r²SCAN predicts that the (11-20) facet of SnGeSi [P3m1, no. 156] (hydrogen-terminated film, 6.2 Å thick) has a distance between the film's outermost nuclei other than H of 4.319 Å and a shortest distance between two atoms other than H of 2.386 Å.

PBE predicts that the (110) facet of C [Fd-3m, no. 227] (hydrogen-terminated film, 6.3 Å thick) has a distance between the film's outermost nuclei other than H of 5.000 Å and a shortest distance between two atoms other than H of 1.525 Å.

PBE predicts that the (10-10) facet of 4H-SiC [P6₃mc, no. 186] (hydrogen-terminated film, 8.0 Å thick) has a distance between the film's outermost nuclei other than H of 7.134 Å and a shortest distance between two atoms other than H of 1.887 Å.

PBEsol predicts that the (11-20) facet of ordered Ge₀.₂₅Si₀.₇₅ [R3m, no. 160] (hydrogen-terminated film, 11.6 Å thick) has a distance between the film's outermost nuclei other than H of 9.734 Å and a shortest distance between two atoms other than H of 2.339 Å.

PBE gives the (100) surface of SnGe [Pmm2] (6.6 Å film, hydrogen-capped) a distance between the film's outermost nuclei other than H of 4.394 Å and a shortest distance between two atoms other than H of 2.475 Å.

PBEsol predicts that the (11-20) facet of lonsdaleite Si (hydrogen-terminated film, 7.7 Å thick) has a distance between the film's outermost nuclei other than H of 5.702 Å and a shortest distance between two atoms other than H of 2.342 Å.

r²SCAN predicts that the (100) facet of Si₅C [I-4m2, no. 119] (hydrogen-terminated film, 5.4 Å thick) has a distance between the film's outermost nuclei other than H of 3.846 Å and a shortest distance between two atoms other than H of 1.901 Å.

r²SCAN gives the (010) surface of SiGe [Ama2] (11.1 Å film, hydrogen-capped) a distance between the film's outermost nuclei other than H of 9.645 Å and a shortest distance between two atoms other than H of 2.345 Å.

PBE predicts that the (110) facet of zinc-blende SnC (hydrogen-terminated film, 9.0 Å thick) has a distance between the film's outermost nuclei other than H of 7.165 Å and a shortest distance between two atoms other than H of 2.174 Å.

PBEsol gives the (11-20) facet of ordered Sn₀.₇₅Si₀.₂₅ [P3m1, no. 156] (hydrogen-terminated film, 6.6 Å thick) a distance between the film's outermost nuclei other than H of 4.556 Å and a shortest distance between two atoms other than H of 2.586 Å.

PBEsol predicts that the (010) facet of ordered Sn₀.₁₂₅Si₀.₈₇₅ [Cmm2, no. 35] (hydrogen-terminated film, 4.8 Å thick) has a distance between the film's outermost nuclei other than H of 3.493 Å and a shortest distance between two atoms other than H of 2.361 Å.

PBEsol gives the (0001) facet of lonsdaleite-type Sn (hydrogen-terminated film, 15.2 Å thick) a distance between the film's outermost nuclei other than H of 12.17 Å and a shortest distance between two atoms other than H of 2.804 Å.